In5BNAs5 (Cm, #8) by DFT-r2SCAN => atomic volume 23.6 Å3/atom
Cr12La (I4/mmm, #139) by DFT-r2SCAN (remark: doubtful: a missing or small moment may come from starting with too little spin, or none) => mean density of states in a window of roughly ±0.4 eV centred on EF 1.018 states/eV per atom
PbZrBaO5 (C2/c, #15) by r²SCAN+rVV10 => threshold energy for strong absorption (10 per micrometer) 2.554 eV, reflectivity R(λ = 589 nm) 18.21 %, index of refraction at 589 nm 2.479, extinction coefficient k at 589 nm 0.139, index of refraction at 193 nm 2.134, extinction coefficient k at 193 nm 1.127
ordered Mg0.5Zn0.5Se0.75Te0.25 (C2, #5) by DFT-r2SCAN => CBM effective mass 0.18 m_0
ZnPt2 (P6_3/mmc, #194) by DFT-r2SCAN => E_form -0.35 eV/atom
Mo8Nb2Ta (C2/m, #12) by DFT-r2SCAN => mass per unit volume 10.57 g/cm3, average nearest-neighbor distance ⟨dNN⟩ 2.724 Å, a 13.16 Å, b lattice parameter 4.501 Å, cell parameter along the c axis 6.960 Å, β (conventional cell) 120.2 deg
SrCdPBr (R3m, #160) by DFT-r2SCAN => mass per unit volume 4.431 g/cm3, average nearest-neighbor distance ⟨dNN⟩ 2.834 Å, a 4.327 Å, cell parameter along the c axis 21.56 Å, mean bond length between the Cd site and its 6 nearest neighbours 3.072 Å
Ti6Ge2Ta (P-62m) by PET-MAD-S 1.6 (machine-learned potential) => atomic volume 16.9 Å3/atom